Calculated properties

Compound & Case & Theory & Remark & Energy of the initial state relative to the neutral dangling bond alone and H2 in the gas [eV] \\
\hline
an N dangling bond (backed by two Ga and one Al) near the interface of Si3N4 on the polar faces of Al0.25Ga0.75N & 1.0 Å into the Al0.25Ga0.75N from interface 2, the N face, (000-1), of Al0.25Ga0.75N against Si3N4, total charge 0, reaction: N• + H2 → N-H + H & HSE & one path at one site in one model; the dangling bond's spin starts on another atom; the bonds that change differ from those named; the released atom ends up bonded, not free; an end point may not be fully relaxed; the path dips below its start; not checked against measurements & 0.53 \\